Computed values

Within DFT (PBE), Ge4Hf3Sn [P-43m, no. 215] is found to have a volume of 29.4 Å³/atom.